Computed values

At the DFT-PBEsol level, AlGa [#166] (under biaxial strain of -3% in the (0001) plane) (remark: doubtful) shows an average v_F of 14.36 10⁵ m/s.